Computed values

Experiment gives NbN (phase not stated) a formation enthalpy of -246.7 kJ/mol (298 K). According to PBE+D2, delta′-NbN (space group P63/mmc) (remark: doubtful: it includes the strain energy of another functional's geometry) has an energy of formation of -1.27 eV/atom.
At the SevenNet-l3i5 (machine-learned potential) level, an isolated sheet of Hf4S4TeSe3 shows an energy of formation of -1.41 eV/atom.
Experimentally, PdTe2 (P-3m1) has a formation enthalpy of -75.75 kJ/mol (298.15 K, solution calorimetry). At the MACE-MPA-0 (machine-learned potential) level, PdTe2 (space group Pa-3) shows an energy of formation of -0.34 eV/atom.
According to MACE-MPA-0 (machine-learned potential), HfZrAs2 (space group P-6m2) has an energy of formation of -1.07 eV/atom.
According to DFT (LDA), Hf4ZrN5 (space group I4/mmm) (remark: doubtful: it includes the strain energy of another functional's geometry) has an energy of formation of -2.41 eV/atom.
At the vdW-DF-cx level, CaZn3Cu2 (space group P6/mmm) shows an energy of formation of -0.23 eV/atom.
According to DFT-r2SCAN, In3GaTe4 (space group P-1) (remark: doubtful: it includes the strain energy of another functional's geometry) has an energy of formation of -0.34 eV/atom.
According to DFT-PBE, Mg2SnSiN4 (space group I-4) has an energy of formation of -0.72 eV/atom.
According to DFT-PBEsol, HfZrN2 (space group P-6m2) has an energy of formation of -1.93 eV/atom.
According to DFT-PBEsol, an isolated sheet of Bi5SbTe2Se7 has an energy of formation of -0.28 eV/atom.
At the MACE-MPA-0 (machine-learned potential) level, TiRuO4 (space group Cmmm) shows an energy of formation of -2.07 eV/atom.
At the DFT-r2SCAN level, PtNiSi2 (space group Pmn21) (remark: doubtful: it includes the strain energy of another functional's geometry) shows an energy of formation of -0.57 eV/atom.